Calculated properties

DFT-HSE06 gives a neutral Ag vacancy (site 1 of 4) in Ag9In2Bi [P4/mmm] (24-atom cell) a density of states within about 0.4 eV of the Fermi level of 0.283 states/eV per atom.
WC gives Na replacing Zr (Na(Zr)) (site 1 of 4) in Zr5Te6 [P-3m1] (substitution level 1/15) a density of states within about 0.4 eV of the Fermi level of 0.713 states/eV per atom.
DFT-HSE06 predicts that Mn replacing Rh (Mn(Rh)) in NbRh [P4/mmm] (substitution level 1/16) has a density of states within about 0.4 eV of the Fermi level of 0.633 states/eV per atom, a spin polarisation near the Fermi level of -0.84 % and a largest spin moment on one atom of 4.249 μB.
DFT-HSE06 predicts that Fe replacing Co (Fe(Co)) (site 4 of 4) in CoCu [P3m1] (6.25% Fe-doped) (remark: doubtful: the run may have ended in a false, metastable or unconverged electronic or spin state) has a density of states within about 0.4 eV of the Fermi level of 0.274 states/eV per atom, a spin polarisation near the Fermi level of -14.17 %, a net spin moment of the cell of 30.16 μB and a largest spin moment on one atom of 3.276 μB.
MS1 gives MgZr3Pd12 [P4/mmm] a density of states within about 0.4 eV of the Fermi level of 0.436 states/eV per atom.
DFT-PBEsol predicts that a neutral Ta-on-Zn antisite (Ta(Zn)) (next to 12 Zn) in TaZn7 [Fm-3m] (32-atom host supercell) has a density of states within about 0.4 eV of the Fermi level of 0.311 states/eV per atom.
HISS predicts that a neutral O vacancy defect (Vac(O)) in Ti3IrO [I4/mcm] (30-atom host supercell) has a density of states within about 0.4 eV of the Fermi level of 0.435 states/eV per atom.
r2SCAN+SOC gives Cd replacing Al (Cd(Al)) (next to 6 Ag, 7 Al and 1 Y) in YAg5Al7 [C2] (substitution level 1/14) a density of states within about 0.4 eV of the Fermi level of 0.240 states/eV per atom.
HSEsol gives a neutral Ga vacancy defect (Vac(Ga)) (site 2 of 2) in Mg5ZnGa4 [P4/mmm] (40-atom host supercell) a density of states within about 0.4 eV of the Fermi level of 0.319 states/eV per atom.
DFT-r2SCAN gives Rh replacing Nb (Rh(Nb)) in A15 Nb3Al [Pm-3n] (substitution level 1/24) a density of states within about 0.4 eV of the Fermi level of 1.050 states/eV per atom.
DFT-PBEsol predicts that Ge replacing Al (Ge(Al)) (site 1 of 3) in WAl5 [P6_322] (substitution level 1/40) has a density of states within about 0.4 eV of the Fermi level of 0.203 states/eV per atom.
DFT-r2SCAN predicts that Zr replacing Np (Zr(Np)) in NpAl3 [Pm-3m] (substitution level 1/8) (remark: not the ground state) has a density of states within about 0.4 eV of the Fermi level of 0.829 states/eV per atom, a spin polarisation near the Fermi level of 50.03 %, a net spin moment of the cell of 26.58 μB and a largest spin moment on one atom of 3.428 μB.
DFT-r2SCAN gives Pb replacing Mg (Pb(Mg)) in MgRu2Ge2 [I4/mmm] (substitution level 1/5) a density of states within about 0.4 eV of the Fermi level of 0.366 states/eV per atom.
DFT-PBEsol gives GeSi8C [Imm2] a density of states within about 0.4 eV of the Fermi level of 0.084 states/eV per atom.
r2SCAN+rVV10 predicts that Ba3Fe2BiO9 [P-3m1] has a density of states within about 0.4 eV of the Fermi level of 0.128 states/eV per atom, a spin polarisation near the Fermi level of 28.68 % and a largest spin moment on one atom of 3.698 μB.
OFR2 predicts that Au substituting for Pt (9-fold site) in LaPt3B [P4mm] (16.7% Au) has a density of states within about 0.4 eV of the Fermi level of 0.409 states/eV per atom.
TM gives Mo4Cr3 [P6/mmm] a density of states within about 0.4 eV of the Fermi level of 0.962 states/eV per atom.
MS1 predicts that Ag3Cu5 [P4mm] has a density of states within about 0.4 eV of the Fermi level of 0.288 states/eV per atom.
MS2 predicts that Ca2Pt3Sb [R-3m] has a density of states within about 0.4 eV of the Fermi level of 0.431 states/eV per atom.
AM05 predicts that Pb replacing Ir (Pb(Ir)) in Hf2ZrIrN [Cmcm] (substitution level 1/6) has a density of states within about 0.4 eV of the Fermi level of 0.573 states/eV per atom.
DFT-PBEsol gives Au replacing Ta (Au(Ta)) (site 1 of 3) in Ta5Si3 [Fmmm] (substitution level 1/20) a density of states within about 0.4 eV of the Fermi level of 0.404 states/eV per atom.
DFT-r2SCAN gives Ge replacing Si (Ge(Si)) (next to 3 Co, 5 Hf and 1 Si) in Hf3CoSi3 [C2/m] (substitution level 1/18) a density of states within about 0.4 eV of the Fermi level of 0.475 states/eV per atom.
r2SCAN+SOC gives the neutral N interstitial (N(i)) in TiPdIn [P6_3/mmc] (36-atom host supercell) a density of states within about 0.4 eV of the Fermi level of 0.636 states/eV per atom.
DFT-PBEsol predicts that Fe replacing Sc (Fe(Sc)) in Sc2C [P-3m1] (substitution level 1/18) has a density of states within about 0.4 eV of the Fermi level of 0.832 states/eV per atom, a spin polarisation near the Fermi level of -10.40 %, a net spin moment of the cell of 1.859 μB and a largest spin moment on one atom of 1.717 μB.
EV93 gives Hf2NbAl [P4/mmm] a density of states within about 0.4 eV of the Fermi level of 1.025 states/eV per atom.
DFT-r2SCAN predicts that a neutral Mg-on-Cu antisite (Mg(Cu)) (site 3 of 3) in Mg4RhCu3 [P4/mmm] (32-atom host supercell) has a density of states within about 0.4 eV of the Fermi level of 0.380 states/eV per atom.
DFT-HSE06 predicts that Sn3Ge2Si [Pmm2] has a density of states within about 0.4 eV of the Fermi level of 0.052 states/eV per atom.
DFT (LDA) gives Hf2IrAl8 [P4/mmm] a density of states within about 0.4 eV of the Fermi level of 0.366 states/eV per atom.
DFT (LDA) gives a neutral W-on-Mo antisite (W(Mo)) in WMoAl2 [P4mm] (32-atom host supercell) a density of states within about 0.4 eV of the Fermi level of 0.533 states/eV per atom.
rVV10 predicts that Hf4SSe3Te4 [Pm] has a density of states within about 0.4 eV of the Fermi level of 0.193 states/eV per atom.
rSCAN gives Hf5NbAl2C4 [P3m1] a density of states within about 0.4 eV of the Fermi level of 0.258 states/eV per atom.
vdW-DF-C09 gives N replacing S (N(S)) (site 2 of 4) in a sheet of TaMo3S4Se4 (substitution level 1/12) a density of states within about 0.4 eV of the Fermi level of 0.297 states/eV per atom.